Q: What does optB88-vdW on rev-vdW-DF2 geometries give for an ordered monolayer of the phosphonic acid C6H6F9O3P (R-PO(OH)2 → RPO3H* + ½ H2, R = 1H,1H,2H,2H-perfluorohexyl) on clean Mo(110) single-crystal surface (grafting density 2.86 molecules/nm², 1 per simulation cell) (remark: this kind of calculation missed its lab check; such changes were mostly too negative; noisy by about 0.05 eV)?
A: The ΔΦ is -0.76 eV.

Task: estimate the rev-vdW-DF2 result for an ordered monolayer of the thiol C6H6S (R-SH → RS* + ½ H2, R = phenyl) on clean Ta(110) single-crystal surface (grafting density 3.72 molecules/nm², 2 per simulation cell) (remark: this kind of calculation missed its lab check; such changes were mostly too negative; a packing with broken molecules is lower, so the layer may not last).
Answer: ΔΦ -1.87 eV

Task: estimate the rev-vdW-DF2 result for an ordered monolayer of the alcohol C10H5F17O (R-OH → RO* + H*, R = 1H,1H,2H,2H-perfluorodecyl, H* on a surface anion) on bare (111)-oriented Cu2O surface (grafting density 1.61 molecules/nm², 1 per simulation cell) (remark: this kind of calculation missed its lab check; such changes were mostly too negative; a non-stoichiometric surface may be more stable; protons moved, so the layer isn't quite the equation's product; includes a rearrangement of the surface; the reference surface relaxed to a lower form).
Answer: change in work function after coating, taken as the vacuum-level step with band bending neglected -1.03 eV

Q: What does BEEF-vdW on rev-vdW-DF2 geometries give for an ordered monolayer of the phosphonic acid C10H6F17O3P (R-PO(OH)2 → RPO3* + H2, R = 1H,1H,2H,2H-perfluorodecyl) on clean W(110) single-crystal surface (grafting density 2.36 molecules/nm², 1 per simulation cell) (remark: this kind of calculation missed its lab check; such changes were mostly too negative)?
A: The ΔΦ is -0.55 eV.

Q: What does r2SCAN+rVV10 on rev-vdW-DF2 geometries give for an ordered monolayer of the thiol C11H24OS (R-SH → RS* + ½ H2, R = 11-hydroxyundecyl) on bare Cu(100) (3.94 molecules per nm², 1 per cell) (remark: this kind of calculation missed its lab check; without the metal adatoms that real thiolates bind; such changes were mostly too negative)?
A: The ΔΦ is -1.61 eV.

Q: What does rev-vdW-DF2 give for an ordered monolayer of the phosphonic acid C12H27O3P (R-PO(OH)2 → RPO3H* + H*, R = dodecyl, H* on a surface anion) on bare (0001) surface of α-Al2O3 (grafting density 5.11 molecules/nm², 1 per simulation cell) (remark: this kind of calculation missed its lab check; such changes were mostly too negative; protons moved, so the layer isn't quite the equation's product; includes a rearrangement of the surface)?
A: The change in work function after coating, taken as the vacuum-level step with band bending neglected is -0.20 eV.

Task: estimate the r2SCAN+rVV10 on rev-vdW-DF2 geometries result for an ordered monolayer of the silanetriol C11H26O3Si (O-H* + R-Si(OH)3 → O-Si(OH)2R* + H2O, R = undecyl) on hydroxylated (0001) surface of α-quartz SiO2 (geminal silanols, 9.7 OH/nm²) (grafting density 3.25 molecules/nm², 2 per simulation cell) (remark: this kind of calculation missed its lab check; such changes were mostly too negative; the silanes aren't cross-linked; includes a rearrangement of the surface).
Answer: change in work function after coating, taken as the vacuum-level step with band bending neglected -0.30 eV

Q: What does r2SCAN+rVV10 on rev-vdW-DF2 geometries give for an ordered monolayer of the thiol C12H26S (R-SH → RS* + H*, R = dodecyl, H* on a surface anion) on bare wurtzite ZnO(10-10) (grafting density 4.47 molecules/nm², 3 per simulation cell) (remark: this kind of calculation missed its lab check; such changes were mostly too negative)?
A: The change in work function after coating, taken as the vacuum-level step with band bending neglected is -0.81 eV.

Q: What does r2SCAN+rVV10 on rev-vdW-DF2 geometries give for an ordered monolayer of the alcohol C4H10O (R-OH → RO* + ½ H2, R = butyl) on clean Ru(0001) single-crystal surface (grafting density 5.29 molecules/nm², 1 per simulation cell) (remark: this kind of calculation missed its lab check; such changes were mostly too negative)?
A: The ΔΦ is -2.16 eV.

Task: estimate the optB88-vdW on rev-vdW-DF2 geometries result for an ordered monolayer of the silanetriol C18H40O3Si (O-H* + R-Si(OH)3 → O-Si(OH)2R* + H2O, R = octadecyl) on 4H-SiC(0001), with one OH on each top Si atom (grafting density 3.49 molecules/nm², 2 per simulation cell) (remark: this kind of calculation missed its lab check; on the hexagonally stacked one of this polytype's two terraces; such changes were mostly too negative; the silanes aren't cross-linked; a proton has passed between the heads, so the equation gives their average form).
Answer: change in work function after coating, taken as the vacuum-level step with band bending neglected 0.60 eV

Task: estimate the BEEF-vdW on rev-vdW-DF2 geometries result for an ordered monolayer of the sulfonic acid C12H26O3S (R-SO3H → RSO3* + ½ H2, R = dodecyl) on clean Co(0001) single-crystal surface (grafting density 4.76 molecules/nm², 1 per simulation cell) (remark: this kind of calculation missed its lab check; such changes were mostly too negative).
Answer: ΔΦ -0.59 eV

Task: estimate the BEEF-vdW on rev-vdW-DF2 geometries result for an ordered monolayer of the carboxylic acid C13H26O2 (R-COOH → RCOO* + H*, R = dodecyl, H* on a surface anion) on clean monoclinic HfO2(001) (grafting density 2.53 molecules/nm², 2 per simulation cell) (remark: this kind of calculation missed its lab check; such changes were mostly too negative; includes a rearrangement of the surface).
Answer: change in work function after coating, taken as the vacuum-level step with band bending neglected -1.68 eV

Task: estimate the rev-vdW-DF2 result for an ordered monolayer of the alkyne C14H26 (Si-H* + R-C≡CH → Si-CH=CHR*, R = dodecyl) on hydrogen-terminated silicon (111) surface with a single hydrogen atom on every outermost silicon atom (grafting density 3.91 molecules/nm², 2 per simulation cell) (remark: this kind of calculation missed its lab check; such changes were mostly too negative).
Answer: change in work function after coating, taken as the vacuum-level step with band bending neglected -0.98 eV

Q: What does BEEF-vdW on rev-vdW-DF2 geometries give for an ordered monolayer of the alcohol C18H38O (R-OH → RO* + H*, R = octadecyl, H* on a surface anion) on pristine (101) face of TiO2 in the anatase structure (grafting density 5.17 molecules/nm², 2 per simulation cell) (remark: this kind of calculation missed its lab check; such changes were mostly too negative; protons moved, so the layer isn't quite the equation's product)?
A: The change in work function after coating, taken as the vacuum-level step with band bending neglected is -1.70 eV.

Task: estimate the BEEF-vdW on rev-vdW-DF2 geometries result for an ordered monolayer of the phosphonic acid C8H19O3P (R-PO(OH)2 → RPO3H* + ½ H2, R = octyl) on clean Ag(111) single-crystal surface (grafting density 3.97 molecules/nm², 2 per simulation cell) (remark: this kind of calculation missed its lab check; such changes were mostly too negative).
Answer: ΔΦ -0.36 eV

Q: What does rev-vdW-DF2 give for an ordered monolayer of the phosphonic acid C11H25O3P (R-PO(OH)2 → RPO3H* + H*, R = undecyl, H* on a surface anion) on clean monoclinic WO3(001) (grafting density 3.69 molecules/nm², 2 per simulation cell) (remark: this kind of calculation missed its lab check; such changes were mostly too negative; protons moved, so the layer isn't quite the equation's product)?
A: The change in work function after coating, taken as the vacuum-level step with band bending neglected is -1.76 eV.

Task: estimate the optB88-vdW on rev-vdW-DF2 geometries result for an ordered monolayer of the thiol C12H26S (R-SH → RS* + ½ H2, R = dodecyl) on clean Rh(111) single-crystal surface (grafting density 5.36 molecules/nm², 1 per simulation cell) (remark: this kind of calculation missed its lab check; such changes were mostly too negative; noisy by about 0.05 eV).
Answer: ΔΦ -1.96 eV

Q: What does r2SCAN+rVV10 on rev-vdW-DF2 geometries give for an ordered monolayer of the phosphonic acid C18H39O3P (R-PO(OH)2 → RPO3H* + H*, R = octadecyl, H* on a surface anion) on bare rutile SnO2(110) (grafting density 4.66 molecules/nm², 2 per simulation cell) (remark: this kind of calculation missed its lab check; sensitive to the slab's thickness; such changes were mostly too negative; not every molecule is bonded to the surface; protons moved, so the layer isn't quite the equation's product)?
A: The change in work function after coating, taken as the vacuum-level step with band bending neglected is -2.14 eV.

Q: What does rev-vdW-DF2 give for an ordered monolayer of the thiol C8H18S (R-SH → RS* + ½ H2, R = octyl) on clean Ir(111) single-crystal surface (grafting density 5.24 molecules/nm², 1 per simulation cell) (remark: this kind of calculation missed its lab check; such changes were mostly too negative)?
A: The ΔΦ is -2.36 eV.

Q: What does rev-vdW-DF2 give for an ordered monolayer of the sulfonic acid C18H38O3S (R-SO3H → RSO3* + H*, R = octadecyl, H* on a surface anion) on bare monoclinic ZrO2(-111) (4.51 molecules per nm², 2 per cell) (remark: this kind of calculation missed its lab check; such changes were mostly too negative)?
A: The change in work function after coating, taken as the vacuum-level step with band bending neglected is -0.40 eV.